Computed values

According to a mean-field microkinetic model on RPBE//rev-vdW-DF2 (worse than guessing on published processes), thermal ALD of TiSi2 on Si-terminated C54-TiSi2(111) from Ti(CH3)2Cp2, then SiH4 (doses: 10 Pa for 2 s then 100 Pa for 10 s, with 5 s purges) (remark: this model missed its lab check; the model has no sink for the precursor's carbon, so any that stays limits growth; saturation is unsure, as dense layers rebuild the surface; no growth of TiSi2; that may be false, as this functional puts deposition too far uphill) has a net GPC (Si, 400 °C) of 0.00 atoms/nm² and a net GPC (Ti, 400 °C) of 0.00 atoms/nm². According to a mean-field microkinetic model on r²SCAN+rVV10//rev-vdW-DF2 (worse than guessing on published processes), thermal ABC-type ALD of WSi2 (A = WBr5, B = SiH4, C = H2) on Si-terminated tetragonal WSi2(112) (doses: 10 Pa for 2 s then 100 Pa for 10 s then 100 Pa for 10 s, with 5 s purges) (remark: this model missed its lab check; growth from the precursor alone may be false; some by-products' volatility is assumed; saturation is unsure, as dense layers rebuild the surface; no growth of WSi2; that may be false, as this functional puts deposition too far uphill) has a net GPC (Si, 100 °C) of 0.00 atoms/nm², a net GPC (W, 100 °C) of 0.00 atoms/nm², a net GPC (Si, 200 °C) of 0.00 atoms/nm² and a net GPC (W, 200 °C) of 0.00 atoms/nm².